Computed values

| crystal | system | method | remark | Mo–N distance in the transition state, breaking bond [angstrom] | magnitude of the imaginary frequency at the transition state in the rigid-slab approximation [1/cm] | Q_ads^TS (Bader, net) [e] | ΔZPE‡ (forward) [eV] |
|---|---|---|---|---|---|---|---|
| reaction Mo(CH3NCH2)(N(CH3)2)3* → Mo(N(CH3)2)3* + CH3NCH2* on Si-terminated Mo5Si3(110) | - | rev-vdW-DF2 | further bonds break past the saddle | 2.19 | 117 | -1.40 | 0.03 |
| reaction Mo((CH3)3CN)2(N(CH3)2)2* → Mo((CH3)3CN)2(N(CH3)2)* + N(CH3)2* on Si-terminated tetragonal MoSi2(112) precovered with 2.4 N(CH3)2 per nm² | periodic surface cell of 1.65 square nanometres | rev-vdW-DF2 | the surface itself rearranges; the layer rearranges into a higher form than its reference, and a lower one may exist | 2.59 | 121 | -1.29 | -0.01 |
| Mo((CH3)3CN)2(N(CH3)2)2* → Mo((CH3)3CN)2(N(CH3)2)* + N(CH3)2* on Mo(321) with 9.0 NH/nm² preadsorbed | periodic surface cell of 1.67 square nanometres | rev-vdW-DF2 | the layer rearranges into a higher form than its reference, and a lower one may exist; the search may have missed a lower arrangement of the layer | 2.59 | 163 | -0.56 | -0.03 |